Sr4Mn6WO16 (space group I-4m2); r2SCAN; net moment 0.89 μB/atom
La₂ScTiO₆ (space group P4/mmm, no. 123), pressure: 6 GPa; PBE; net moment 0.02 μB/atom
MoCo2Al (space group Fm-3m), -1.5% uniaxial strain along [001]; LDA; net moment 0.42 μB/atom
Co4InBi (space group P-6m2), at 6 GPa; SCAN (remark: doubtful: the cells may be in different spin or electronic states, so their differences needn't come from the stated change); net moment 0.73 μB/atom
TiNb₃Co₈ (space group P-4m2, no. 115), (001) plane strained biaxially by -1.5%, remaining dimensions unchanged; PBE; net moment 0.20 μB/atom
MgCoCu₂ (space group P-42m, no. 111); PBE; net moment 0.00 μB/atom
scacchite (MnCl₂) (space group R-3m, no. 166); LDA (remark: not the ground state); net moment 1.67 μB/atom
LiVF4 (space group I41/a), spins alternating (001) planes; PBEsol; net moment 0.00 μB/atom